crystal	symmetry	system	method	result
AlAg2BO4	I-4, #82	indium atom occupying an aluminum lattice site, 1 in 4	r2SCAN	lattice parameter a 4.861 Å; c 7.602 Å; average distance from the dopant site to its 4 nearest neighbors 2.039 Å; ΔV_atom/V_atom 3.377 %
LuVO4	C2/c	Sn substituting for Lu, 1 in 4	r2SCAN	lattice parameter a 7.031 Å; unit cell dimension b 10.97 Å; c 4.970 Å; average distance from the dopant site to its 8 nearest neighbors 2.277 Å; ΔV_atom/V_atom -1.100 %